First-principles data

With r²SCAN, we obtain for ZnCdCa2Se4 (space group Amm2) a density of 3.944 g/cm^3, a nearest-neighbor distance averaged over all atoms of 2.613 Å, a lattice parameter a of 4.351 Å, a b lattice parameter of 8.735 Å, a lattice parameter c of 12.71 Å and an avg. NN distance at the Ca site (4 neighbors) of 2.813 Å.
With r²SCAN, we obtain for GaSr2Ba (space group P4mm) a density of 3.585 g/cm^3, a nearest-neighbor distance averaged over all atoms of 3.577 Å, a lattice parameter a of 4.091 Å, a lattice parameter c of 10.58 Å and an avg. NN distance at the Ga site (8 neighbors) of 3.435 Å.
Calculations on Ga4AlN5 (space group Imm2) with r²SCAN yield a density of 5.584 g/cm^3, a nearest-neighbor distance averaged over all atoms of 1.922 Å, a lattice parameter a of 3.163 Å, a b lattice parameter of 15.82 Å, a lattice parameter c of 4.470 Å and an avg. NN distance at the N site (4 neighbors) of 1.937 Å.
With r²SCAN, we obtain for Ni2Co4Li3Ge3 (space group Imm2) a density of 7.632 g/cm^3, a nearest-neighbor distance averaged over all atoms of 2.391 Å, a lattice parameter a of 3.927 Å, a b lattice parameter of 11.78 Å, a lattice parameter c of 5.568 Å and an average distance between Co and its 8 nearest neighbours of 2.403 Å.
Calculations on SnMn2Te4 (space group Cmmm) with r²SCAN (remark: not the ground state) yield a density of 6.172 g/cm^3, a nearest-neighbor distance averaged over all atoms of 2.922 Å, a lattice parameter a of 8.296 Å, a b lattice parameter of 11.69 Å, a lattice parameter c of 4.099 Å and an average first-shell bond length around the Te site of 2.928 Å.
Calculations on FeRh2Hf (space group P4/mmm) with r²SCAN (remark: not the ground state) yield a density of 12.11 g/cm^3, a nearest-neighbor distance averaged over all atoms of 2.716 Å, a lattice parameter a of 4.147 Å, a lattice parameter c of 3.509 Å and an avg. NN distance at the Fe site (12 neighbors) of 2.789 Å.
Calculations on ZrHfBa2O6 (space group Fm-3m) (biaxially strained by -1% in the (001) plane) with r²SCAN yield a density of 7.362 g/cm^3, a nearest-neighbor distance averaged over all atoms of 2.242 Å, a distance from zirconium to the closest atom in its first coordination shell of 2.083 Å, a longest Zr–neighbour distance in the first coordination sphere of 2.117 Å and an out-of-plane strain ε_⊥ for the (001) orientation of 0.540 %.
Calculations on CrCaF6 (space group R-3m) with r²SCAN yield a density of 3.706 g/cm^3, a nearest-neighbor distance averaged over all atoms of 1.909 Å, a lattice parameter a of 6.911 Å, a lattice parameter c of 6.696 Å and an avg. NN distance at the Ca site (12 neighbors) of 2.609 Å.
With r2SCAN+D3(BJ), we obtain for HfO2 (hafnium dioxide) (space group P-3m1) a density of 8.385 g/cm^3, a nearest-neighbor distance averaged over all atoms of 2.096 Å, a lattice parameter a of 3.228 Å, a lattice parameter c of 4.620 Å and an avg. NN distance at the Hf site (6 neighbors) of 2.096 Å. In experiments on HfO2 (phase not stated), the density is 10.2 g/cm³.
Calculations on TaYSb (space group P4/nmm) with r²SCAN yield a density of 9.357 g/cm^3, a nearest-neighbor distance averaged over all atoms of 2.953 Å, a lattice parameter a of 4.130 Å, a lattice parameter c of 8.149 Å and an avg. NN distance at the Ta site (8 neighbors) of 2.913 Å.
Calculations on SrLaNi2Sb2 (space group P-3m1) with r²SCAN yield a density of 6.606 g/cm^3, a nearest-neighbor distance averaged over all atoms of 2.787 Å, a lattice parameter a of 4.359 Å, a lattice parameter c of 8.976 Å and an avg. NN distance at the Ni site (3 neighbors) of 2.522 Å.
With r²SCAN, we obtain for PdNi5 (space group R32) a density of 9.703 g/cm^3, a nearest-neighbor distance averaged over all atoms of 2.483 Å, a lattice parameter a of 4.348 Å, a lattice parameter c of 12.54 Å and an avg. NN distance at the Ni site (12 neighbors) of 2.526 Å.
With r²SCAN, we obtain for AgSrP (space group P-6m2) a density of 5.307 g/cm^3, a nearest-neighbor distance averaged over all atoms of 2.783 Å, a lattice parameter a of 4.364 Å, a lattice parameter c of 4.296 Å and an avg. NN distance at the Ag site (3 neighbors) of 2.519 Å.
Calculations on MgBa4Se5 (space group R-3m) with r²SCAN yield a density of 4.858 g/cm^3, a nearest-neighbor distance averaged over all atoms of 3.185 Å, a lattice parameter a of 4.538 Å, a lattice parameter c of 55.68 Å and an avg. NN distance at the Ba site (6 neighbors) of 3.281 Å.
With r²SCAN, we obtain for YZn5 (space group F-43m) a density of 6.790 g/cm^3, a nearest-neighbor distance averaged over all atoms of 2.764 Å, a lattice parameter a of 7.409 Å and an average first-shell bond length around the Zn site of 2.814 Å.
With HSE, we obtain for K4Ca2Cd2BiSb3 (space group Fmm2) a density of 4.040 g/cm^3, a nearest-neighbor distance averaged over all atoms of 3.272 Å, a lattice parameter a of 10.02 Å, a b lattice parameter of 10.03 Å, a lattice parameter c of 16.93 Å and an average distance between Sb and its 4 nearest neighbours of 3.067 Å.
With GGA-PBEsol, we obtain for Ga2AgNaO4 (space group R-3m) (superlattice with a 1 + 1 repeat) a density of 5.720 g/cm^3, a nearest-neighbor distance averaged over all atoms of 2.027 Å, a lattice parameter a of 3.006 Å, a lattice parameter c of 37.20 Å, an average distance between Ag and its 2 nearest neighbours of 2.079 Å and an average distance between Na and its 2 nearest neighbours of 2.092 Å.
Calculations on Ga4TeSe2S (space group Pm) with r2SCAN+D3(BJ) yield a density of 4.846 g/cm^3, a nearest-neighbor distance averaged over all atoms of 2.428 Å, a lattice parameter a of 6.542 Å, a b lattice parameter of 3.799 Å, a lattice parameter c of 8.511 Å and a β (conventional cell) of 105.0 deg.
Calculations on D03 YMg3 with r²SCAN yield a density of 2.748 g/cm^3, a nearest-neighbor distance averaged over all atoms of 3.167 Å, a lattice parameter a of 7.314 Å and an avg. NN distance at the Y site (8 neighbors) of 3.167 Å.
With r²SCAN, we obtain for AlTlZnS4 (space group I-4) a density of 4.413 g/cm^3, a nearest-neighbor distance averaged over all atoms of 2.320 Å, a lattice parameter a of 5.325 Å, a lattice parameter c of 11.28 Å and an avg. NN distance at the Tl site (4 neighbors) of 2.546 Å.
With r²SCAN, we obtain for ZnRbP (space group P63/mmc) a density of 3.856 g/cm^3, a nearest-neighbor distance averaged over all atoms of 2.769 Å, a lattice parameter a of 4.081 Å, a lattice parameter c of 10.86 Å and an avg. NN distance at the Rb site (12 neighbors) of 3.594 Å.
With r²SCAN, we obtain for MgCuAgSiTe4 (space group I-4) a density of 5.174 g/cm^3, a nearest-neighbor distance averaged over all atoms of 2.614 Å, a lattice parameter a of 6.250 Å, a lattice parameter c of 12.06 Å and an avg. NN distance at the Mg site (4 neighbors) of 2.836 Å.
Calculations on SnCu3Rh6Si2 (space group Immm) with r²SCAN yield a density of 10.34 g/cm^3, a nearest-neighbor distance averaged over all atoms of 2.529 Å, a lattice parameter a of 4.193 Å, a b lattice parameter of 6.003 Å, a lattice parameter c of 12.54 Å and an average distance between Si and its 8 nearest neighbours of 2.534 Å.
With r²SCAN, we obtain for Ag2CuC3N3Se3 (space group Cm) a density of 3.523 g/cm^3, a nearest-neighbor distance averaged over all atoms of 1.563 Å, a lattice parameter a of 7.498 Å, a b lattice parameter of 12.94 Å, a lattice parameter c of 6.232 Å and a β (conventional cell) of 112.2 deg.